DFT results

1. 1T-platinum(IV) selenide in P3̄m1, No. 164, neutral Se vacancy: r2SCAN+rVV10 with the RPA's correction RPA-corrected E_f(V_Se) 2.15 eV